compound	symmetry	system	method	remark	result
MgYAu2	P63/mmc	Li_{Mg}, 1 out of 8	r²SCAN	-	density of states within about 0.4 eV of the Fermi energy 0.514 states/eV per atom
CaRh4P3	P4/mmm	Pt substituting for Rh, 1 in 16	GGA-PBEsol	-	density of states within about 0.4 eV of the Fermi energy 0.388 states/eV per atom
Y3ZnAl2	P4/mmm	neutral O_{i}, calculated in a cell of 24 atoms	DFT-LDA	-	density of states within about 0.4 eV of the Fermi energy 0.545 states/eV per atom
WPt6Au	P4/mmm	Ga_{Au}, 1 out of 4	HSE	-	density of states within about 0.4 eV of the Fermi energy 0.423 states/eV per atom
Ag5Cu2	I4/mmm	Mg_{Ag} (site 3 of 3), 1 out of 25	GGA-PBEsol	-	density of states within about 0.4 eV of the Fermi energy 0.281 states/eV per atom
Mg2TaAlB8	P6/mmm	neutral Al_{Ta}, calculated in a cell of 48 atoms	r²SCAN	-	density of states within about 0.4 eV of the Fermi energy 0.122 states/eV per atom
B2 YIn	Pm-3m	Ta substituting for Y, 1 in 16	r²SCAN	-	density of states within about 0.4 eV of the Fermi energy 0.621 states/eV per atom
Zr4Co7Ge3Si3	R3m	neutral Co vacancy (12-fold site), 34-atom cell	DFT-LDA	doubtful: the average over energy may be far from the value at the Fermi level itself, and can even change the other way	density of states within about 0.4 eV of the Fermi energy 0.550 states/eV per atom
Ti9Fe2Au16	C2/m	far configuration	HSE	-	density of states within about 0.4 eV of the Fermi energy 0.278 states/eV per atom
Mg2PdGa3	P63/mmc	Cd substituting for Ga, 1 in 18	r²SCAN	-	density of states within about 0.4 eV of the Fermi energy 0.254 states/eV per atom
Ta2MoPd	P4/mmm	vanadium-for-Mo substitution, 1 out of 8	GGA-PBEsol	-	density of states within about 0.4 eV of the Fermi energy 0.828 states/eV per atom
Pt7Cu5	P4mm	Ni_{Pt} (site 4 of 7), dopant: Ni, 14.3%	r2SCAN+SOC	-	density of states within about 0.4 eV of the Fermi energy 0.845 states/eV per atom; net spin magnetic moment per cell 1.35 μB; maximum local spin moment 0.787 μB; largest magnitude of the atomic orbital moment μL 0.056 μB
Ba3Ta4O12	Im-3m	Bi substituting for Ta, 1 in 8	optB88-vdW	-	density of states within about 0.4 eV of the Fermi energy 0.095 states/eV per atom
Ni8InSn2	Immm	-	r²SCAN	-	density of states within about 0.4 eV of the Fermi energy 0.883 states/eV per atom
Tl2PdCuF6	I4/mmm	neutral F_{i}, calculated in a cell of 30 atoms	WC	doubtful: the average over energy may be far from the value at the Fermi level itself, and can even change the other way	density of states within about 0.4 eV of the Fermi energy 0.350 states/eV per atom
TaMo3Ge7Si	Pm	Mn_{Mo} (next to 9 Ge), 1 out of 6	r²SCAN	-	density of states within about 0.4 eV of the Fermi energy 0.214 states/eV per atom
HfCo2Ga	P4/mmm	Au_{Co}, 1 out of 16	r2SCAN+SOC	doubtful: the average over energy may be far from the value at the Fermi level itself, and can even change the other way	density of states within about 0.4 eV of the Fermi energy 0.667 states/eV per atom
Ti2WMoTe8	Pmm2	neutral Li interstitial, 24-atom cell	r²SCAN	-	density of states within about 0.4 eV of the Fermi energy 0.530 states/eV per atom
Ti2NbRu6Al3	C2/m	neutral V_{Al} (site 2 of 2), calculated in a cell of 24 atoms	HSE12	-	density of states within about 0.4 eV of the Fermi energy 0.485 states/eV per atom
WP2	Cmc21	Au substituting for W, 12.5% Au	HSE	doubtful: the average over energy may be far from the value at the Fermi level itself, and can even change the other way	density of states within about 0.4 eV of the Fermi energy 0.166 states/eV per atom
Hf3Sb	P1	-	optB88-vdW	-	density of states within about 0.4 eV of the Fermi energy 0.654 states/eV per atom
WIr2Rh	Amm2	Au_{Ir} (site 2 of 3), 1 out of 16	r2SCAN+SOC	-	density of states within about 0.4 eV of the Fermi energy 0.617 states/eV per atom
ZrNi2Si2	I4/mmm	Ta substituting for Zr, 1 in 5	AM05	-	density of states within about 0.4 eV of the Fermi energy 0.597 states/eV per atom
WRuO4	Cmmm	neutral Ru_{W}, calculated in a cell of 24 atoms	DFT-LDA	-	density of states within about 0.4 eV of the Fermi energy 0.498 states/eV per atom
Ta2V3Sn	P63/mmc	-	HSE	-	density of states within about 0.4 eV of the Fermi energy 0.786 states/eV per atom
Ta2Sn3Se10	P-1	-	BEEF-vdW	-	density of states within about 0.4 eV of the Fermi energy 0.265 states/eV per atom
Rh2Cu	P-3m1	Zn_{Cu}, 1 out of 9	r²SCAN	-	density of states within about 0.4 eV of the Fermi energy 1.141 states/eV per atom
Ag6Sn5	C2/c	neutral Ag_{i}, calculated in a cell of 44 atoms	r2SCAN+D3(BJ)-ATM	-	density of states within about 0.4 eV of the Fermi energy 0.347 states/eV per atom
hcp Co	P63/mmc	Sb_{Co}, 1 out of 36	r²SCAN	-	density of states within about 0.4 eV of the Fermi energy 0.821 states/eV per atom; spin polarization ratio near the Fermi energy -65.86 %; maximum local spin moment 1.868 μB
Sc4InBiN2	P-6m2	neutral V_{In}, calculated in a cell of 32 atoms	r2SCAN+SOC	-	density of states within about 0.4 eV of the Fermi energy 0.509 states/eV per atom
HfZr2Se3Te3	P3m1	neutral Te vacancy (site 2 of 3), 36-atom cell	r²SCAN	-	density of states within about 0.4 eV of the Fermi energy 0.305 states/eV per atom
LaCu2GaGe	I4mm	neutral V_{Cu}, calculated in a cell of 25 atoms	r²SCAN	-	density of states within about 0.4 eV of the Fermi energy 0.401 states/eV per atom